At the r²SCAN+U level, BaMnAsO₆ (P312, no. 149) (for T = 300 K) shows a median MFP of heat-carrying phonons of 18 nm, a median group velocity v_g of the heat carriers of 2.7 km/s and a median lifetime of heat-carrying phonons of 7.7 ps.